{"formula": "MgScCo3Ni", "sg": "R3m", "xc": "OFR2", "remark": "doubtful: it includes the strain energy of another functional's geometry", "energy relative to the composition-weighted average of MgScNi4 and MgScCo4 in their F-43m forms [meV per atom]": -0.149}